Computed values

| Compound | Symmetry | Case | Theory | Remark | Result |
|---|---|---|---|---|---|
| α-aluminum oxide | R-3c, no. 167 | pair made of an oxygen vacancy and a gallium dopant on an aluminum site, charge +1, spin 1/2, about C1 symmetry, nucleus: O with 3 Al at 1.84 to 1.97 Å and 1 Ga at 1.90 Å, 1.9 Å from the atom with the most spin | r2SCAN on HSE06 geometries | this charge is never the stable one; in a test radical the isotropic part was over 25% off the all-electron value | a_iso(¹⁷O) -20.2 MHz; axial component of the ¹⁷O hyperfine tensor, (A∥ − A_iso)/2 -5.73 MHz |
| cubic magnesia | Fm-3m, no. 225 | pair made of a titanium dopant on a magnesium site and a sodium dopant on a magnesium site, charge -1, spin 1, about C2v symmetry, nucleus: O with 6 Mg at 2.10 to 2.11 Å, 4.72 Å from the atom with the most spin, mean of 4 alike | DD-PBE0 on HSE06 geometries | - | a_iso(¹⁷O) -0.29 MHz; axial component of the ¹⁷O hyperfine tensor, (A∥ − A_iso)/2 -0.12 MHz; electric quadrupole interaction constant eQV_zz/h of O-17 0.08 MHz; net spin within the atom's Voronoi cell 0.001 electrons |
| cubic yttria | - | scandium dopant on an yttrium site, charge +1, spin 1/2, on the Y site with 6 O at a mean 2.28 Å, about C1 symmetry, nucleus: O with 1 Sc at 2.29 Å and 3 Y at 2.34 to 2.64 Å, with the most spin | DD-PBE0 on HSE06 geometries | - | a_iso(¹⁷O) -40.1 MHz; axial component of the ¹⁷O hyperfine tensor, (A∥ − A_iso)/2 -118 MHz; electric quadrupole interaction constant eQV_zz/h of O-17 -15.1 MHz; net spin within the atom's Voronoi cell 0.811 electrons |
| ordered Hf0.5Zr0.5O2 | Pc, no. 7 | pair made of a tantalum dopant on a hafnium site and an aluminum dopant on a hafnium site, polar orthorhombic phase, Hf and Zr in alternate (001) planes, charge -1, spin 1/2, about C1 symmetry, nucleus: O with 1 Ta at 2.04 Å, 1 Zr at 2.12 Å and 1 Hf at 2.16 Å, 2.04 Å from the atom with the most spin | DD-PBE0 on HSE06 geometries | - | a_iso(¹⁷O) 3.98 MHz; axial component of the ¹⁷O hyperfine tensor, (A∥ − A_iso)/2 -3.54 MHz; electric quadrupole interaction constant eQV_zz/h of O-17 2.51 MHz; net spin within the atom's Voronoi cell 0.042 electrons |